Calculations on Bi2OS2 (C2/m) with r²SCAN+rVV10 yield a Bi–O nearest-neighbor distance of 2.14 Å and a Bi–S nearest-neighbor distance of 2.54 Å. With r²SCAN+U, we obtain for barium manganese fluoride (BaMnF5) (P212121) a Mn–F nearest-neighbor distance of 1.84 Å and a Ba–F nearest-neighbor distance of 2.63 Å. Calculations on zirconium chloride (ZrCl) (R-3m) with r²SCAN+rVV10 yield a Zr–Cl nearest-neighbor distance of 2.63 Å. With DFT (r2SCAN), we obtain for Ba2LuNbO6 (Fm-3m) a Nb–O nearest-neighbor distance of 2.00 Å, a Lu–O nearest-neighbor distance of 2.20 Å and a Ba–O nearest-neighbor distance of 2.97 Å. With r²SCAN+U, we obtain for BaCr2(P2O7)2 (P-1) a P–O nearest-neighbor distance of 1.50 Å, a Cr–O nearest-neighbor distance of 1.95 Å and a Ba–O nearest-neighbor distance of 2.76 Å. With DFT (r2SCAN), we obtain for rhombohedral BaCN2 a C–N nearest-neighbor distance of 1.23 Å and a Ba–N nearest-neighbor distance of 2.75 Å. Calculations on CuCN2 (Cmcm) with DFT (r2SCAN) yield a C–N nearest-neighbor distance of 1.23 Å and a Cu–N nearest-neighbor distance of 2.00 Å. With DFT (r2SCAN), we obtain for Ti6C2N (P42/mnm) a Ti–N nearest-neighbor distance of 2.08 Å and a Ti–C nearest-neighbor distance of 2.10 Å. With DFT (r2SCAN), we obtain for ZnRh2Se4 (Fd-3m) a Rh–Se nearest-neighbor distance of 2.49 Å and a Zn–Se nearest-neighbor distance of 2.49 Å. Calculations on La2(SeO3)3 (Pnma) with DFT (r2SCAN) yield a Se–O nearest-neighbor distance of 1.69 Å and a La–O nearest-neighbor distance of 2.48 Å. Calculations on Ag2ZnSiO4 (I-4) with DFT (r2SCAN) yield a Si–O nearest-neighbor distance of 1.64 Å, a Zn–O nearest-neighbor distance of 1.95 Å and an Ag–O nearest-neighbor distance of 2.36 Å. With DFT (r2SCAN), we obtain for Ba3ZnPtO6 (R-3c) a Pt–O nearest-neighbor distance of 2.04 Å, a Zn–O nearest-neighbor distance of 2.21 Å and a Ba–O nearest-neighbor distance of 2.62 Å. Calculations on 2H-NbSe2 with r²SCAN+rVV10 yield a Nb–Se nearest-neighbor distance of 2.61 Å. Calculations on LiMnBO3 (P-6) with r²SCAN+U yield a B–O nearest-neighbor distance of 1.38 Å, a Li–O nearest-neighbor distance of 1.93 Å and a Mn–O nearest-neighbor distance of 2.08 Å. Calculations on tetragonal CsPb2Cl5 (I4/mcm) with r²SCAN+rVV10 yield a Pb–Cl nearest-neighbor distance of 2.78 Å and a Cs–Cl nearest-neighbor distance of 3.54 Å. Calculations on barium zirconium vanadium oxide (BaZrV2O8) (P-3m1) with DFT (r2SCAN) yield a V–O nearest-neighbor distance of 1.64 Å, a Zr–O nearest-neighbor distance of 2.08 Å and a Ba–O nearest-neighbor distance of 2.84 Å. With r²SCAN+U+rVV10, we obtain for VN2F4 (P2/m) a distance between nearest nitrogen atoms of 1.09 Å and a V–F nearest-neighbor distance of 1.73 Å. With DFT (r2SCAN), we obtain for La3Ga5SiO14 (P3) a Si–O nearest-neighbor distance of 1.61 Å, a Ga–O nearest-neighbor distance of 1.81 Å and a La–O nearest-neighbor distance of 2.35 Å. With DFT (r2SCAN), we obtain for YbNbO4 (C2/c) a Nb–O nearest-neighbor distance of 1.86 Å and an Yb–O nearest-neighbor distance of 2.28 Å. With DFT (r2SCAN), we obtain for EuZnAsF (P4/nmm) a Eu–F nearest-neighbor distance of 2.49 Å and a Zn–As nearest-neighbor distance of 2.56 Å. Calculations on LiMgN (Pnma) with DFT (r2SCAN) yield a Mg–N nearest-neighbor distance of 2.09 Å and a Li–N nearest-neighbor distance of 2.12 Å. Calculations on hafnium nickel arsenide (HfNi4As2) (P42/mnm) with DFT (r2SCAN) yield a Ni–As nearest-neighbor distance of 2.32 Å and a Hf–As nearest-neighbor distance of 2.81 Å. Calculations on Sr2Cu2US5 (C2/m) with DFT (r2SCAN) yield a Cu–S nearest-neighbor distance of 2.30 Å, a U–S nearest-neighbor distance of 2.68 Å and a Sr–S nearest-neighbor distance of 2.96 Å. Calculations on Y3CuSnS7 (P63) with DFT (r2SCAN) yield a Cu–S nearest-neighbor distance of 2.21 Å, a Sn–S nearest-neighbor distance of 2.38 Å and an Y–S nearest-neighbor distance of 2.72 Å.